1. Ag3Al2Ga3 in C2/m: r2SCAN mean Bader basin volume V_Bader of Ag 22.5 Å³, mean Bader basin volume V_Bader of Ga 19.0 Å³, mean Bader basin volume V_Bader of Al 11.5 Å³
2. BaSn3Y in Cmcm: r2SCAN ⟨q_Bader⟩(Ba) 1.25 e, ⟨q_Bader⟩(Y) 1.59 e, ⟨q_Bader⟩(Sn) -0.95 e
3. Fe3LaSi2 in P63/mmc: r2SCAN silicon 3p occupation number per atom 3.1, silicon 3p band centre (filled states only, Fermi level at zero) -3.34 eV
4. Rb3Dy3ZrS8 in R-3m: r²SCAN+rVV10 (remark: 4f levels left out) energy above the convex hull 2 meV/atom, D_calc 4.35 g/cc
5. Bi4Pd4Zr3 in Pm: r2SCAN Pd–Bi nearest-neighbor distance 2.68 Å, Zr–Pd nearest-neighbor distance 2.75 Å, Zr–Bi nearest-neighbor distance 3.02 Å
6. Au3Ga in Cmcm: r2SCAN ⟨q_Bader⟩(Au) -0.25 e, ⟨q_Bader⟩(Ga) 0.76 e
7. Sc5SiSe5 in C2/m: r2SCAN bulk resistivity times mean free path along the axis where the product is largest 42.1 ×10⁻¹⁶ Ω m²
8. Al2As4BaSr2 in C2/m: r²SCAN+rVV10 Al–As nearest-neighbor distance 2.39 Å, Sr–As nearest-neighbor distance 3.20 Å, Ba–As nearest-neighbor distance 3.27 Å
9. Bi3La2Rh4 in Cmce: r2SCAN real part of the relative permittivity at 633 nm 2.7, imaginary dielectric function ε2(633 nm) 18
10. C16H14BrCuN2O in P-1: r²SCAN+rVV10 mean Bader basin volume V_Bader of N 11.6 Å³, mean Bader basin volume V_Bader of H 6.7 Å³, mean Bader basin volume V_Bader of Cu 14.7 Å³, mean Bader basin volume V_Bader of C 10.0 Å³, mean Bader basin volume V_Bader of O 16.4 Å³, mean Bader basin volume V_Bader of Br 37.4 Å³
11. ordered Ta0.5Nb0.5FeB in Amm2: r2SCAN Ta local moment -0.14 μB, Nb local moment -0.18 μB
12. Am2FrLiO4 in Cmcm: r2SCAN absolute local spin moment on Am including SOC 5.18 μB, net spin moment with SOC 11.67 μB per formula unit
13. C11H15Cl2NO6 in P-1: HSE06 computed energy band gap 2.37 eV
14. Pb2CoTeO6 in R-3: r²SCAN+U shifted to the HSE06 gap static index of refraction (electronic only) 2.28, high-frequency relative permittivity 5.20, refractive index at 589 nm 2.36, birefringence in the long-wavelength limit 0.009, optical birefringence at 589 nm 0.012, Abbe number 23
15. lambda-neodymium borate: r2SCAN modulus of rigidity (G) 58.2 GPa, Young modulus 151 GPa, Poisson's ratio 0.30, D_calc 5.74 g/cc, hydrostatic bulk modulus 120 GPa, universal anisotropy 0.72
16. Ti2CuH2 in I4/mmm: r2SCAN mean atomic volume 10.0 A^3/atom
17. BaNd2O5Pt in P4/mbm: r2SCAN enthalpy of formation -2.87 eV atom⁻¹
18. Hf2NbRh5 in Pbam: r2SCAN optical absorption per unit volume of a small spherical particle in water between 400 and 700 nm 10 μm²/μm³, optical absorption per unit volume of a small spherical particle in water between 700 and 1350 nm 4.5 μm²/μm³
19. Bi4MgNi2 in Cmcm: r²SCAN+rVV10 mean Bader basin volume V_Bader of Mg 7.1 Å³, mean Bader basin volume V_Bader of Ni 14.9 Å³, mean Bader basin volume V_Bader of Bi 32.7 Å³
20. Cs3Sb2Sc in Ibam: r²SCAN+rVV10 average electron effective mass 0.80 m₀
21. AgErO8W2 in C2/m: r2SCAN bulk modulus B 122 GPa
22. Al2Ga3Zr in Cmmm: r2SCAN bulk resistivity times mean free path along the axis where the product is largest 15.9 ×10⁻¹⁶ Ω m²
23. LaRh3Si2 in P6/mmm: r2SCAN modulus of rigidity (G) 99.7 GPa, Young modulus 252 GPa, Poisson's ratio 0.26, D_calc 8.40 g/cc, hydrostatic bulk modulus 178 GPa, universal anisotropy 0.07
24. In2La6Pt in P-62m: r2SCAN enthalpy of formation -0.61 eV atom⁻¹
25. Au3LaPd9 in C2/m: r2SCAN lanthanum 5d occupation number per atom 1.8, lanthanum 5d band centre (filled states only, Fermi level at zero) -2.80 eV, lanthanum 4f occupation number per atom 0.2, lanthanum 4f band centre (filled states only, Fermi level at zero) -1.87 eV, palladium 4d occupation number per atom 9.4, palladium 4d band centre (filled states only, Fermi level at zero) -2.10 eV
26. CsCeScS5 in Cmcm: r²SCAN+rVV10 shifted to the HSE06 gap refractive index n along [100] at λ = 589 nm 2.97, refractive index along the b axis at 589 nm 2.76, refractive index for 589 nm light polarised parallel to the c-axis 3.08
27. Fe5Pt5Rh2 in C2/m: r2SCAN μ0M 1.30 T, spin polarization of the density of states at the Fermi level -31 %
28. RhTi3S6 in R-3: r2SCAN magnetization M 0.00 μB/atom
29. Rb2PbMnCl6 in Fm-3m: r²SCAN+U+rVV10 average electron effective mass 0.59 m₀
30. HgSe2Tl3 in C2/m: r²SCAN+rVV10 ⟨q_Bader⟩(Tl) 0.46 e, ⟨q_Bader⟩(Hg) 0.09 e, ⟨q_Bader⟩(Se) -0.73 e
31. Ba2InMg6 in C2/m: r2SCAN enthalpy of formation -0.13 eV atom⁻¹
32. ordered Ga0.5Al0.5Sb in R3m: r²SCAN+rVV10 mean atomic volume 28.8 A^3/atom